DFT results

| compound | space group | functional | E_surf [J/m^2] |
|---|---|---|---|
| (101̄4) Rh₃Gd surface | R3̄m, no. 166 | r²SCAN | 1.98 |
| (010) HgCu₂SiSeS₃ surface | Cm, no. 8 | r²SCAN | 0.49 |
| (112̄4) GaRuThH₂ surface | P6₃/mmc, no. 194 | r²SCAN | 1.23 |
| (011̄2) Sn₃CdAg₂Se₂S₆ surface | R3̄m, no. 166 | r²SCAN+rVV10 | 0.49 |